Compound & System & Functional & Remark & Result \\
\hline
reaction Ru(C2H5)Cp(CO)2* → Ru(C2H5)Cp(CO)* + CO* on Ru(0001) precovered with 7.5 H per nm² & 1.59 nm² cell & harmonic transition-state theory on r²SCAN+rVV10//rev-vdW-DF2 & the same calculation in rev-vdW-DF2 missed its lab check on clean surfaces' barriers; may be too fast, as any rise to the separated fragments isn't counted & decadic logarithm of the forward rate coefficient in s⁻¹ at 200 °C 12.5; decadic logarithm of the forward rate coefficient in s⁻¹ at 300 °C 12.7; decadic logarithm of the forward rate coefficient in s⁻¹ at 400 °C 12.8; log10(sr) at 300 °C, with sr the reactive sticking coefficient without blocking by the layer 0.0 \\
surface reaction CH3_ads → CH2_ads + H_ads on single-crystal Mo(111) & - & harmonic transition-state theory on optB88-vdW//rev-vdW-DF2 & the same calculation in rev-vdW-DF2 missed its lab check on barriers & decadic logarithm of the forward rate coefficient in s⁻¹ at 200 °C 6.0; decadic logarithm of the forward rate coefficient in s⁻¹ at 300 °C 7.2; decadic logarithm of the forward rate coefficient in s⁻¹ at 400 °C 8.0; log10 of the reverse rate coefficient in s⁻¹ per surface site at 300 °C, for unit coverages of the reacting species 5.4 \\
Ir(CH2CHCH2)(CO)3 + O → Ir(CH2CHCH2)(CO)2 + CO2 reaction with all species adsorbed on Ir(211) & - & harmonic transition-state theory on RPBE//rev-vdW-DF2 & a lower path, on which other bonds change too, may exist; the barrier may be far too high, as the path may not begin at the reactant's lowest pose; only an estimate, as no saddle converged & log10(kf/s⁻¹) at 200 °C, per site at unit coverages -5.8; log10(kf/s⁻¹) at 300 °C, per site at unit coverages -2.6; log10(kf/s⁻¹) at 400 °C, per site at unit coverages -0.3; log10 of the reverse rate coefficient in s⁻¹ per surface site at 300 °C, for unit coverages of the reacting species -16.0 \\
reaction of adsorbed NbBr5 with adsorbed Si to form adsorbed NbBr4 and adsorbed SiBr on the Si-terminated (10-12) facet of NbSi2 & - & harmonic transition-state theory on rev-vdW-DF2 & this method missed its lab check on barriers; further bonds break past the saddle & log10(kf/s⁻¹) at 200 °C, per site at unit coverages 8.2; log10(kf/s⁻¹) at 300 °C, per site at unit coverages 9.0; log10(kf/s⁻¹) at 400 °C, per site at unit coverages 9.6; log10 of the reverse rate coefficient in s⁻¹ per surface site at 300 °C, for unit coverages of the reacting species 1.1 \\